When C22H20F12HgN4P2 in P-1 is calculated with r2SCAN+rVV10, the average QTAIM charge of N is -1.30 e, the average QTAIM charge of H is 0.10 e, the average QTAIM charge of Hg is 0.76 e, the average QTAIM charge of C is 0.20 e, the average QTAIM charge of P is 4.00 e and the average QTAIM charge of F is -0.83 e. We ran r2SCAN+rVV10 on rhombohedral ordered SnTe$_{0.5}$Se$_{0.5}$ in R$\bar{3}$m, #166 and found that its 5s-projected local density of states at the Fermi level per eV per tin atom is 0.001, its 5p-projected local density of states at the Fermi level per eV per tin atom is 0.007, its 5s-projected local density of states at the Fermi level per eV per tellurium atom is 0.002, its 5p-projected local density of states at the Fermi level per eV per tellurium atom is 0.002 and its 4p-projected local density of states at the Fermi level per eV per selenium atom is 0.002. We ran r2SCAN on cubic Mg$_{6}$AlS$_{8}$ in Fm$\bar{3}$m, #225 and found that its real relative permittivity (n² − k²) at 633 nm is 3.2 and its imaginary part of the dielectric function at 633 nm is 0.31. When rhombohedral Sr$_{3}$SbO$_{6}$ in R$\bar{3}$, #148 is calculated with r2SCAN, the normalized volume derivative of the magnetic moment, (V/M)(dM/dV) is 0.14 and the bulk modulus under hydrostatic loading is 92.0 GPa. We ran r2SCAN on trigonal YMgPt$_{2}$Al$_{2}$ in P$\bar{3}$m1, #164 and found that its ε″ (interband, 3 eV) is 9.6 and its ε″ (interband, 5 eV) is 7.2. We ran r2SCAN+rVV10 on monoclinic Tl$_{2}$ThSe$_{3}$ in C2/m, #12 and found that its thallium 6s occupation number per atom is 1.9, its DOS-weighted average of E − E$_{VBM}$ over occupied Tl 6s states is -4.23 eV, its thallium 6p occupation number per atom is 0.9, its thorium 6d occupation number per atom is 2.3, its thorium 5f occupation number per atom is 0.6 and its DOS-weighted average of E − E$_{VBM}$ over occupied Th 5f states is -1.36 eV. When trigonal TiV$_{2}$Se$_{4}$S$_{2}$ in P3m1, #156 is calculated with r2SCAN+rVV10, the 3d-projected local density of states at the Fermi level per eV per titanium atom is 0.89, the 3d-projected local density of states at the Fermi level per eV per vanadium atom is 0.052, the 4p-projected local density of states at the Fermi level per eV per selenium atom is 0.013 and the 3p-projected local density of states at the Fermi level per eV per sulfur atom is 0.077. When tetragonal Cs$_{4}$PoS in P4/mmm, #123 is calculated with r2SCAN+rVV10, the valence-band hole effective mass within the ab plane is 4.0 mₑ and the hole mass parallel to the c-axis is 2.4 mₑ. When Nb3V2Si3 in P63/mcm is calculated with r2SCAN, the V–V nearest-neighbor distance is 2.49 Å, the shortest V–Si distance is 2.57 Å and the shortest Nb–Si distance is 2.59 Å. We ran r2SCAN on CrFeRh in I4mm and found that its 3d-projected local density of states at the Fermi level per eV per chromium atom is 0.21, its 3d-projected local density of states at the Fermi level per eV per iron atom is 0.11 and its 4d-projected local density of states at the Fermi level per eV per rhodium atom is 0.14. When triclinic C$_{15}$H$_{18}$O$_{2}$ in P$\bar{1}$, #2 is calculated with r2SCAN+rVV10 shifted to the HSE06 gap, the n$_{∞}$ is 1.73, the electronic dielectric constant is 2.99, the n(589 nm) is 1.78, the Δn(λ → ∞) is 0.297, the Δn(589 nm) is 0.351 and the reciprocal dispersive power is 17. When Rh4Zn2SnGe in P4/mmm is calculated with r2SCAN, the mean interband ε″ (800–2500 nm) is 20.